Simulation summary

According to HSE06 hybrid DFT, NaSmCl4 (space group P-1) (remark: 4f levels left out) has a theoretical electronic band gap of 5.70 eV.